V2W in C2/m; HSE06; calculated band gap: 0.00 eV